DFT results

| crystal | symmetry | theory | result |
|---|---|---|---|
| orthorhombic Y2IrAuGa4 | Amm2 | r2SCAN meta-GGA | Im ε_inter at ħω = 0.5 eV 40; Im ε_inter at ħω = 0.75 eV 25; Im ε_inter at ħω = 1 eV 21; Im ε_inter at ħω = 1.25 eV 21; Im ε_inter at ħω = 1.5 eV 27; Im ε_inter at ħω = 2 eV 22 |
| NdOs2B2 | Fddd | r2SCAN meta-GGA | Im ε_inter at ħω = 0.5 eV 36; Im ε_inter at ħω = 0.75 eV 23; Im ε_inter at ħω = 1 eV 21; Im ε_inter at ħω = 1.25 eV 19; Im ε_inter at ħω = 1.5 eV 20; Im ε_inter at ħω = 2 eV 23 |
| tetragonal Mg2Rh2P | P4/mbm | r2SCAN meta-GGA | Im ε_inter at ħω = 0.5 eV 36; Im ε_inter at ħω = 0.75 eV 25; Im ε_inter at ħω = 1 eV 20; Im ε_inter at ħω = 1.25 eV 14; Im ε_inter at ħω = 1.5 eV 9.8; Im ε_inter at ħω = 2 eV 16 |
| MgAg2Sn | P4/mmm | r2SCAN meta-GGA | Im ε_inter at ħω = 3 eV 12; Im ε_inter at ħω = 5 eV 2.4 |
| In7Ga5 | Pmm2 | r2SCAN meta-GGA | Im ε_inter at ħω = 3 eV 4.5; Im ε_inter at ħω = 5 eV 0.98 |
| simple cubic Sb | - | r2SCAN+rVV10 | Im ε_inter at ħω = 0.5 eV 47; Im ε_inter at ħω = 0.75 eV 23; Im ε_inter at ħω = 1 eV 35; Im ε_inter at ħω = 1.25 eV 62; Im ε_inter at ħω = 1.5 eV 23; Im ε_inter at ħω = 2 eV 7.4 |
| cubic Mg6Ni7Al16 | Fm-3m | r2SCAN meta-GGA | Im ε_inter at ħω = 0.5 eV 66; Im ε_inter at ħω = 0.75 eV 38; Im ε_inter at ħω = 1 eV 45; Im ε_inter at ħω = 1.25 eV 46; Im ε_inter at ħω = 1.5 eV 47; Im ε_inter at ħω = 2 eV 28 |
| rhombohedral Ba3Pt8Sn | R3m | r2SCAN meta-GGA | Im ε_inter at ħω = 0.5 eV 51; Im ε_inter at ħω = 0.75 eV 33; Im ε_inter at ħω = 1 eV 22; Im ε_inter at ħω = 1.25 eV 22; Im ε_inter at ħω = 1.5 eV 21; Im ε_inter at ħω = 2 eV 21 |
| MgZn3 | R-3m | r2SCAN meta-GGA | Im ε_inter at ħω = 0.5 eV 146; Im ε_inter at ħω = 0.75 eV 70; Im ε_inter at ħω = 1 eV 50; Im ε_inter at ħω = 1.25 eV 46; Im ε_inter at ħω = 1.5 eV 51; Im ε_inter at ħω = 2 eV 29 |
| π-phase Mg3FeAl9Si5 | - | r2SCAN meta-GGA | Im ε_inter at ħω = 3 eV 38; Im ε_inter at ħω = 5 eV 6.5 |
| rhombohedral La2Ge2Te | R-3m | r2SCAN+rVV10 | Im ε_inter at ħω = 0.5 eV 41; Im ε_inter at ħω = 0.75 eV 34; Im ε_inter at ħω = 1 eV 21; Im ε_inter at ħω = 1.25 eV 17; Im ε_inter at ħω = 1.5 eV 19; Im ε_inter at ħω = 2 eV 12 |
| tetragonal ZrPd9Bi2 | P4/mmm | r2SCAN meta-GGA | Im ε_inter at ħω = 0.5 eV 44; Im ε_inter at ħω = 0.75 eV 47; Im ε_inter at ħω = 1 eV 37; Im ε_inter at ħω = 1.25 eV 31; Im ε_inter at ħω = 1.5 eV 28; Im ε_inter at ħω = 2 eV 32 |
| hexagonal Hf5AuSb3 | P6_3/mcm | r2SCAN meta-GGA | Im ε_inter at ħω = 0.5 eV 69; Im ε_inter at ħω = 0.75 eV 54; Im ε_inter at ħω = 1 eV 37; Im ε_inter at ħω = 1.25 eV 31; Im ε_inter at ħω = 1.5 eV 25; Im ε_inter at ħω = 2 eV 21 |
| tetragonal YIrGa5 | P4/mmm | r2SCAN meta-GGA | Im ε_inter at ħω = 0.5 eV 43; Im ε_inter at ħω = 0.75 eV 37; Im ε_inter at ħω = 1 eV 33; Im ε_inter at ħω = 1.25 eV 26; Im ε_inter at ħω = 1.5 eV 22; Im ε_inter at ħω = 2 eV 22 |
| orthorhombic Ta3Ga | Cmcm | r2SCAN meta-GGA | Im ε_inter at ħω = 0.5 eV 71; Im ε_inter at ħω = 0.75 eV 52; Im ε_inter at ħω = 1 eV 45; Im ε_inter at ħω = 1.25 eV 38; Im ε_inter at ħω = 1.5 eV 31; Im ε_inter at ħω = 2 eV 27 |
| tetragonal Sr5Mg4Ag | P4/mmm | r2SCAN meta-GGA | Im ε_inter at ħω = 0.5 eV 69; Im ε_inter at ħω = 0.75 eV 20; Im ε_inter at ħω = 1 eV 11; Im ε_inter at ħω = 1.25 eV 6.3; Im ε_inter at ħω = 1.5 eV 5.9; Im ε_inter at ħω = 2 eV 11 |
| monoclinic Ti3MoB4 | Pm | r2SCAN meta-GGA | Im ε_inter at ħω = 0.5 eV 48; Im ε_inter at ħω = 0.75 eV 30; Im ε_inter at ħω = 1 eV 23; Im ε_inter at ħω = 1.25 eV 22; Im ε_inter at ħω = 1.5 eV 23; Im ε_inter at ħω = 2 eV 22 |
| monoclinic La4Ir2In5 | P2/m | r2SCAN meta-GGA | Im ε_inter at ħω = 0.5 eV 87; Im ε_inter at ħω = 0.75 eV 54; Im ε_inter at ħω = 1 eV 37; Im ε_inter at ħω = 1.25 eV 28; Im ε_inter at ħω = 1.5 eV 23; Im ε_inter at ħω = 2 eV 17 |
| RhPdAl2 | P4/mmm | r2SCAN meta-GGA | Im ε_inter at ħω = 3 eV 6.7; Im ε_inter at ħω = 5 eV 5.5 |
| orthorhombic CaPdBi | Pnma | r2SCAN meta-GGA | Im ε_inter at ħω = 0.5 eV 27; Im ε_inter at ħω = 0.75 eV 20; Im ε_inter at ħω = 1 eV 20; Im ε_inter at ħω = 1.25 eV 13; Im ε_inter at ħω = 1.5 eV 7.8; Im ε_inter at ħω = 2 eV 9.3 |
| YAsSe | P4/nmm | r2SCAN meta-GGA | Im ε_inter at ħω = 3 eV 4.6; Im ε_inter at ħω = 5 eV 9.3 |
| Y4SiPTe2 | P2/m | r2SCAN+rVV10 | Im ε_inter at ħω = 3 eV 8.4; Im ε_inter at ħω = 5 eV 9.8 |
| LiMgPdSn-type MnFeCoGe | - | r2SCAN meta-GGA | Im ε_inter at ħω = 0.5 eV 34; Im ε_inter at ħω = 0.75 eV 42; Im ε_inter at ħω = 1 eV 23; Im ε_inter at ħω = 1.25 eV 23; Im ε_inter at ħω = 1.5 eV 23; Im ε_inter at ħω = 2 eV 16 |
| orthorhombic LaYRhPd | Amm2 | r2SCAN meta-GGA | Im ε_inter at ħω = 0.5 eV 34; Im ε_inter at ħω = 0.75 eV 31; Im ε_inter at ħω = 1 eV 33; Im ε_inter at ħω = 1.25 eV 25; Im ε_inter at ħω = 1.5 eV 20; Im ε_inter at ħω = 2 eV 21 |